Simulation summary

crystal  space group  case  method  remark  result
anatase (O2Ti)  -  (V(O) + H(i)) complex, charge +1, C2v symmetry, local vibrational mode: the highest of 2  r²SCAN  the H fills the vacancy  Δω_harm (H→D at the defect) -343.9 cm-1; harmonic H/D frequency ratio with the defect's H replaced by D 1.361
aqueous-phase deprotonation reaction [Co(C2H3O2)(H2O)5]²⁺ → [Co(C2H3O2)(OH)(H2O)4]⁺ + H⁺  -  ligand, in any protonation state: acetate  PBE0-D3(BJ)/SMD//B3LYP-D4 with no outer waters and a literature proton hydration energy  the same calculation in ωB97M-V/SMD missed its lab check; the method's mean absolute error on like measurements is 4.1 log units  pKa (25 °C) -0.4
SiO2/4H-SiC structure (polar faces) after nitridation  -  N atom (bonded to 1 H at 1.03 Å and 3 Si at 1.86 to 1.96 Å; bonded to the added H; 1.2 Å into the amorphous SiO2 from the interface at the Si face (0001) of 4H-SiC) at interstitial H (charge +1; 1.4 Å into the amorphous SiO2 from the interface at the Si face (0001) of 4H-SiC) in a stack  HSE06 ΔSCF  atoms' shifts narrowly missed their lab check; one small model of the interface  binding-energy separation between the N 1s core level and the 4H-SiC VBM (calibrated with one measured line) 398.85 eV
amorphous In-Ga oxide (In:Ga = 1:5)  -  Ga atom (bonded to 5 O; 3.70 Å from the defect) at an O vacancy holding one H (charge +1; as H on metal; the missing O was bonded to 3 Ga; nearest metals Ga at 1.9 Å, Ga at 2.1 Å, Ga at 2.4 Å, Ga at 3.4 Å and Ga at 3.6 Å)  r²SCAN  not checked against measurements; a learned potential made the glass; includes a lasting rearrangement of the glass; without the cell's charged background, about 0.2 eV higher per unit of positive charge; with the core hole its sign may differ  initial-state contribution to the Ga 1s binding energy shift from the average over Ga atoms in the defect-free film 0.46 eV; ΔEB(Ga 1s, initial state) with respect to the same site in the defect-free cell 0.04 eV
TiBr4 adsorbed on the N(CH3)2-precovered, Si-terminated C54-TiSi2(111) surface (3.7 N(CH3)2/nm²)  -  1.36 nm² surface supercell  rev-vdW-DF2  an adsorbed state may be short-lived  longest Ti–Br bond in the adsorbed species 2.38 angstrom
the gas-phase abstraction Cu(P(CH3)3)(acac) + NH2 → Cu(CH3C(O)CHC(CH2)O)(P(CH3)3) + NH3  -  acac: acetylacetonate  PBE0-D3(BJ)//ωB97X-D3(BJ)  the same calculation in ωB97M-V missed its lab check on activation energies  ΔH‡(298 K) relative to separated reactants on the doublet surface 9.8 kJ/mol
ZB AsGa  -  (B(Ga) + V(Ga)) complex, charge -1, spin 1, about Cs symmetry, nucleus: As with 3 Ga at 2.44 to 2.46 Å, 3.78 Å from the atom with the most spin, mean of 2 alike  r2SCAN on HSE06 geometries  the isotropic part lacks core polarization; in a test radical the isotropic part was over 25% off the all-electron value  isotropic part of the ⁷⁵As hyperfine interaction 204 MHz; ⁷⁵As anisotropic hyperfine constant b (A∥ = a + 2b) 53.2 MHz
RhCp(CO)2 adsorbed on Rh(211) precovered with 7.3 CO per nm²  -  1.78 nm² cell  RPBE//rev-vdW-DF2  the same calculation in rev-vdW-DF2 missed its lab check on clean surfaces; a bond is so stretched that an adsorbate may be little more than its pieces; it may split as it lands  ΔE_ads relative to the clean surface (positive = weaker adsorption) 2.40 eV
hexagonal La2O3  -  Cr(La) center, charge -1, spin 2, about C1 symmetry, nucleus: O with 3 La at 2.27 to 2.34 Å, 3.29 Å from the atom with the most spin  PBEsol on HSE06 geometries  -  isotropic hyperfine interaction with the oxygen-17 nucleus -1.67 MHz; axial component of the ¹⁷O hyperfine tensor, (A∥ − A_iso)/2 -0.46 MHz; ¹⁷O nuclear quadrupole coupling e²Qq/h 1.08 MHz; spin-up minus spin-down electron count in the atom's Voronoi cell 0.017 electrons
wurtzite GaN  P63mc  Be on Ga's site next to In on Ga's site, charge -1, atom: In with 4 N at 2.09 to 2.13 Å, part of the defect  PBEsol ΔSCF on r2SCAN geometries  such values missed their lab check, which had only other elements  In 3d core-level shift with respect to In_Ga in the 0 charge state -0.43 eV
amorphous Ga2O3  -  O atom (bonded to 3 Ga; 3.49 Å from the defect) at an O vacancy holding one H (charge +1; as H on metal; the missing O was bonded to 3 Ga; nearest metals Ga at 1.6 Å, Ga at 2.8 Å, Ga at 3.0 Å, Ga at 3.1 Å and Ga at 3.3 Å)  r²SCAN  such values missed their lab check; a learned potential made the glass  ¹⁷O C_Q 4.60 MHz; quadrupolar asymmetry parameter ηQ 0.26
Y-doped polar orthorhombic HfO2 (Pca2₁) with Y on 6.25% of cation sites and charge-compensating vacancies on 1.56% of O sites  -  biaxially strained (+2%) (111) film, single Hf30Y2O63 SQS, coherent polarization reversal through the tetragonal structure  r2SCAN+rVV10  this method missed its lab check; the tetragonal structure is distorted; real films switch at far lower fields  forward intrinsic coercive field (maximum-slope estimate from the switching path) 11.4 MV/cm; theoretical intrinsic coercivity from the steepest slope of the polarization-reversal path, backward 10.0 MV/cm
*SiH3CH3 → *CH3 + *SiH3 on CoSi(100) (Co/Si-terminated, Si precoverage 13.7 nm⁻²)  -  1.17 nm² surface supercell  rev-vdW-DF2  this method missed its lab check on clean surfaces' barriers  Ea from the adsorbed reactant 1.70 eV; activation barrier for the back reaction starting from separately adsorbed products 2.80 eV; apparent activation energy relative to the gas-phase reactant 1.37 eV
bare Si(100), with buckled dimers (p(2×2))  -  one impact of a neutral 50 eV Ar atom, incident at 55° from the normal, on a line that passes 0.80 Å from Si at the top and 1.31 Å from Si 1.4 Å below the top, slab at 0 K  r2SCAN molecular dynamics  not checked against measurements; not converged with the k-mesh; one trajectory, not a mean  broken-bond count in the slab among the atoms that remain, after relaxation 9
parallel bilayer of Bi2Te3 in AbCaB CaBcA stacking  -  registry given bottom first, anions in caps  r2SCAN+rVV10  not checked against measurements  valence band maximum with respect to the top-side vacuum level, at 0.04 of the Γ→K distance -5.272 eV; VBM weight on layer 1 from the bottom 50 %; VBM weight on layer 2 from the bottom 50 %; Γ-valley conduction band edge Ec relative to the vacuum level on the upper side -4.372 eV; share of the CBM partial charge density in layer 1 from the bottom 50 %; share of the CBM partial charge density in layer 2 from the bottom 50 %
amorphous Si3N4 with F and NH surface densities of 4.3 and 4.3 nm⁻², respectively  -  etch step (*N)2(*NH)SiF + HF(g) + HF(g) → (*N)(*NH)SiF2 + *NH + HF(g) (HF breaking the Si-N back bond (to *N), with a second HF as the proton's relay), Si center, neighbors before reaction F (1.59 Å), N (1.69 Å), N (1.80 Å) and N (1.84 Å), scission of the 1.80 Å bond, 1.16 nm² cell  r2SCAN+rVV10  one patch of a glass that a learned potential made; one site of one small amorphous model; the surface is metastable, as it has a lower form  Si-F distance at the transition state (a bond that the reaction forms) 2.23 Å; F-H distance at the transition state (a bond that the reaction forms) 1.15 Å; N-H distance at the transition state (a bond that the reaction forms) 1.15 Å; F···H distance in the TS, shorter of the two bonds that break 1.12 angstrom; F···H distance in the TS, longer of the two bonds that break 1.35 angstrom; scissile Si–N bond length in the transition structure 2.00 angstrom